ordered Cd0.5Hg0.5S0.5Te0.5 (space group R3m, #160), As dopant on a Te site, 1 in 7 by DFT-PBEsol → energy of substitution 1.1 eV
In3Ga3PAs5 (space group R3), Si substituting for In (site 3 of 3), 1 in 12 by PET-OMat-S (machine-learned potential) → energy of substitution 0.3 eV
vacancy-ordered double perovskite rubidium hexabromotellurate, Cs dopant on a Rb site, 1 in 8 by DFT-r2SCAN → energy of substitution -0.2 eV
manganese chromite (MnCr2O4) (space group I41md, #109), S dopant on an O site (site 1 of 2), 1 in 16 by vdW-DF-cx (remark: doubtful: it includes the strain energy of another functional's geometry) → energy of substitution 3.0 eV
InGa2PAs2 (space group P3m1, #156), Cd dopant on an In site, 1 in 4 by AM05 (remark: doubtful: it includes the strain energy of another functional's geometry) → energy of substitution 0.6 eV
Ti3NbCN3 (space group R3m, #160), Mo dopant on a Ti site (site 1 of 3), 1 in 12 by DFT-PBEsol → energy of substitution 3.0 eV
hafnium silicon telluride (HfSiTe) (space group P4/nmm, #129), I dopant on a Te site, 1 in 8 by r²SCAN+D3(BJ) → energy of substitution 0.0 eV
ThSc3As4 (space group Pm-3m, #221), Sr dopant on a Th site, 1 in 4 by TPSS (remark: doubtful: it includes the strain energy of another functional's geometry) → energy of substitution 0.9 eV
ordered InTe0.5Se0.5 (space group P1, #1), S dopant on a Se site (site 3 of 4), 1 in 8 by DFT (LDA) (remark: doubtful: it includes the strain energy of another functional's geometry) → energy of substitution -0.2 eV
demicheleite-(I) (bismuth sulfoiodide) (space group Pnma, #62), Cl dopant on a S site, 1 in 8 by MACE-MPA-0 (machine-learned potential) (remark: doubtful: it includes the strain energy of another functional's geometry) → energy of substitution -0.6 eV
wittichenite (Cu3BiS3), Cl dopant on a S site (site 2 of 3), 1 in 12 by revPBE+D3(BJ) (remark: doubtful: it includes the strain energy of another functional's geometry) → energy of substitution 0.4 eV
CaCuO2 (space group P4/mmm, #123), Na dopant on a Ca site, 1 in 8 by DFT-PBE (remark: doubtful: it includes the strain energy of another functional's geometry) → energy of substitution 3.8 eV
Zn6S5Se (space group P3m1), In substituting for Zn (site 5 of 6), 1 in 18 by DFT-PBEsol → energy of substitution 1.7 eV
NaPt3B (space group P6/mmm, #191), Ga dopant on a Pt site, 1 in 18 by r²SCAN+D3(BJ)-ATM (remark: doubtful: it includes the strain energy of another functional's geometry) → energy of substitution 0.3 eV
ordered Ge0.25Si0.75O2 (space group P2/m, #10), Al dopant on a Si site (site 1 of 2), 1 in 12 by PET-OMat-S (machine-learned potential) → energy of substitution 0.4 eV
ordered MgSn0.5Ge0.5O3 (space group R3, #146), In dopant on a Ge site, 1 in 4 by PBEsol+D3 (remark: doubtful: it includes the strain energy of another functional's geometry) → energy of substitution 2.7 eV
MgZn2S3 (space group P3m1, #156), Te dopant on a S site (site 5 of 6), 1 in 24 by MACE-MPA-0 (machine-learned potential) → energy of substitution 1.8 eV
β-mercury sulfide (space group F-43m, #216), Li dopant on a Hg site, 1 in 16 by PET-OMAD-S (machine-learned potential) → energy of substitution -1.3 eV
GST124 (GeSb2Te4) (space group R-3m, #166), Sn dopant on a Sb site, 1 in 8 by DFT-PBEsol → energy of substitution -0.4 eV
Ag2O (space group P42/nnm), N substituting for O, under -1.6% of biaxial strain in the (001) plane, 1 in 8 by DFT-PBE → energy of substitution 3.0 eV
SrAg4AsSb (space group R3m), Te substituting for As, 1 in 4 by PET-MAD-S 1.6 (machine-learned potential) → energy of substitution -0.4 eV
HfSiO4 (space group I41/amd), As substituting for O, 1 in 24 by DFT-PBE → energy of substitution 9.3 eV
SnSi5C6 (space group Cm, #8), P dopant on a C site (site 4 of 6), 1 in 12 by DFT-PBE → energy of substitution 2.5 eV
C15 HfV2, Ta dopant on a vanadium site, 1 in 16 by DFT-PBE → energy of substitution -0.1 eV